Compound	Symmetry	System	Functional	Electronic density of states near the Fermi level (within about 0.2 eV) [states/eV per atom]
hexagonal RuAl6Si2	P-62m	(10-10) slab, 11.7 Å slab	WC	0.224